Task: estimate the r²SCAN+rVV10 result for a ZnP₂(001)/Gd₂Ti₂O₇(100) junction.
Answer: work of separation 0.76 J/m², shortest distance across 1.93 Å and interface dipole 0.37 eV

Q: What does r²SCAN+rVV10 with HSE06 band edges give for a Td-MoTe₂ contact to 1L-MoTe₂ (remark: this method failed a lab check: a barrier's change between two contacts, against spectra)?
A: The electron barrier is 1.075 eV and the hole barrier is 0.30 eV.

Task: estimate the r2SCAN result for antimony replacing silicon at the interface of C54 TiSi₂(111) on Si(001) (1.12×10¹⁴ per cm²) (remark: an idealized interface; this method failed its lab check).
Answer: energy relative to the main interface site (in place of Si, in the interior of Si) 1.00 eV, energy relative to the main interface site (in place of Si, in the seventh atomic layer of Si) 0.88 eV, energy relative to the main interface site (in place of Si, in the third atomic layer of Si) 0.42 eV, energy relative to the main interface site (in place of Si, in the second atomic layer of Si) 0.20 eV, energy relative to the main interface site (in place of Si, in the first atomic layer of Si) 0.00 eV and energy relative to the main interface site (in place of Si, in the interior of C54-TiSi2) 1.08 eV

Q: What does r²SCAN with HSE06 band edges give for TiOs on 3C-SiC(001) (remark: this method failed its lab check)?
A: The electron barrier is 0.75 eV and the hole barrier is 1.47 eV.

Task: estimate the r2SCAN result for a largely disordered Pt₃Tl gate electrode on a-Al₂O₃, with 2 interfacial O atoms per nm² (remark: a learned potential made the glass).
Answer: work function of the parted electrode 5.164 eV and unrelaxed work of separation 1.699 J/m²

Q: What does r²SCAN+rVV10 with HSE06 band edges give for Ga(010) on AlF3(11−20) (rhombohedral trifluoride structure)?
A: The electron barrier is 2.49 eV.

Task: estimate the r2SCAN result for C impurity on a mixed (Ge,Si) site at the interface between PtSi(110) and Si₀.₅Ge₀.₅(111) (1.25×10¹⁴ per cm²) (remark: another sort of site lies lower; an idealized interface; this method failed its lab check).
Answer: energy relative to the main interface site (in place of Pt, in the interior of PtSi) 1.52 eV and energy relative to the main interface site (in place of Si, in the interior of PtSi) 3.83 eV

Task: estimate the r²SCAN+rVV10 with HSE06 band edges result for cubic CdSe(110) on an As₂Te₃(201) substrate.
Answer: valence offset (film less substrate) -0.71 eV and conduction offset (film less substrate) 0.02 eV